First-principles data

compound; symmetry; system; method; remark; result
Sr2MnVO6; P4/mmm; at 4 GPa; PBEsol; -; cell volume per atom 10.8 Å³/atom
Hf2 Nb1 Si4 Ti1; No. 47; -; PBE; -; "theoretical density 7.686 g cm⁻³; mean nearest-neighbour (NN) spacing 2.664 Å; lattice parameter a 3.735 Å; length of lattice vector b 4.626 Å; unit-cell parameter c 7.629 Å; mean Nb-site bond distance (CN = 10) 2.864 Å"
AlB7N8; Cmm2; -0.5% uniaxial strain along [100]; GFN1-xTB (tight binding); doubtful; average electron effective mass 1.20 m₀
Hf3 Se8 Ti1; No. 65; -; PW91; -; calculated electronic band gap 0.00 eV
Ge1 O4 Si1; No. 65; +2% strain along [100], no Poisson relaxation; PET-OMat-S+D3(BJ) (machine-learned potential); -; "E(ε) − E(0) 5.521 meV atom⁻¹; uniaxial stress (tension positive) 9.810 GPa"
Cd3 Hg1 S3 Se1; No. 156; -; HSE06; -; calculated direct band gap 0.697 eV
As1 Ti1; No. 225; constrained to the ZrAs lattice; PET-MAD-S 1.6 (machine-learned potential); without LO-TO splitting; maximum zone-center phonon frequency (no LO-TO splitting) 188 cm^-1
Ge1 Si5 Ti1 W2; No. 107; under biaxial strain of +3% in the (001) plane; PBEsol; -; "lattice parameter a 3.302 Å; unit-cell parameter c 23.82 Å; theoretical density 8.037 g cm⁻³; mean nearest-neighbour (NN) spacing 2.613 Å; shortest bond length from Si to its first coordination sphere 2.584 Å; d_max from Si to its first coordination shell 2.756 Å"